Simulation summary

1. surface reaction SiClI* → SiCl* + I* on the Si-terminated PtSi(011) surface (axes b < a < c): harmonic transition-state theory on rev-vdW-DF2 (remark: this method missed its lab check on barriers) lg(k_fwd/s⁻¹) at 200 °C 11.9, lg(k_fwd/s⁻¹) at 300 °C 12.0, lg(k_fwd/s⁻¹) at 400 °C 12.1, log10 of the backward rate constant in site⁻¹ s⁻¹ at 300 °C and unit coverages 7.6